Calculated properties

| crystal | space group | system | method | remark | substitution energy E_sub [eV] |
|---|---|---|---|---|---|
| Ca3Sb2S4Te2 | R-3m | P substituting for S (next to 3 Ca and 3 Sb), 1 in 16 | r²SCAN+D3(BJ) | - | 2.1 |
| FeCo2NiB4 | Pm | Al substituting for B (site 3 of 4), 1 in 16 | OFR2 | doubtful: it includes the strain energy of another functional's geometry | 2.2 |
| BiSb2GaTe6 | P1 | point defect Se_Te (site 2 of 6), 1 out of 18 | HSE06 hybrid DFT | doubtful: it includes the strain energy of another functional's geometry | -0.9 |
| CaNb2Ru3 | P4/mmm | W substituting for Nb, 1 in 8 | r2SCAN meta-GGA | - | 1.3 |
| Ti2V2GeSi | P4mm | Ta substituting for V, 1 in 8 | r²SCAN+SOC | - | 0.5 |
| Ni5Co6Ir | Cmmm | point defect Ru_Co (next to 4 Co, 2 Ir and 6 Ni), 1 out of 18 | DFT (PBEsol) | - | 0.5 |
| ZnCa | R-3m | point defect Ni_Zn, 1 out of 14 | r²SCAN+rVV10 | doubtful: it includes the strain energy of another functional's geometry | 0.3 |
| tetragonal rutile vanadium dioxide | - | point defect F_O, 1 out of 16 | HSE06 hybrid DFT | doubtful: it includes the strain energy of another functional's geometry | -2.1 |
| Rh2NiAl | Fm-3m | Cu substituting for Ni, 1 in 8 | PET-OMat-S (machine-learned potential) | - | -0.2 |
| rock-salt scandium nitride | - | point defect La_Sc, 1 out of 16 | DFT (PBEsol) | - | 3.6 |
| stannite-type ZnCu2SiTe4 | - | point defect B_Si, 1 out of 4 | r²SCAN+SOC | doubtful: it includes the strain energy of another functional's geometry | 1.0 |
| ZrY2CaO6 | R3 | point defect Lu_Y (site 2 of 2), 1 out of 8 | HSE06 hybrid DFT | doubtful: it includes the strain energy of another functional's geometry | 0.2 |
| InScMgCa | F-43m | point defect Y_Sc, 1 out of 8 | SOGGA | doubtful: it includes the strain energy of another functional's geometry | -0.2 |
| pilsenite (Bi4Te3) | R-3m | point defect Sr_Bi (6-fold site), 1 out of 16 | r2SCAN meta-GGA | - | -3.1 |
| ZnGa4Al5 | P-1 | Sn substituting for Ga (site 2 of 2), 1 in 20 | HSE06 hybrid DFT | - | 0.6 |
| ZnAg2SiO4 | Pc | point defect Se_Zn, 1 out of 4 | r2SCAN meta-GGA | - | 4.2 |